First-principles data

Formula  Symmetry  Theory  Result
Nb2ZrTiS4Se4  C2/m  r²SCAN+D3(BJ)-ATM  density of states within about 0.4 eV of the Fermi energy 0.473 states/eV per atom
SrCaIr2Fe2Ge4  C222  DFT (r2SCAN)  density of states within about 0.4 eV of the Fermi energy 0.561 states/eV per atom; spin polarization around the Fermi energy -13.43 %; maximum zone-centre phonon frequency ω_max of the modelled cell 249.1 cm-1; maximum atom-resolved spin moment 2.801 μB; E_mix (ref. CaIrFeGe₂ and SrIrFeGe₂, both I4̄m2) 5.156 meV atom⁻¹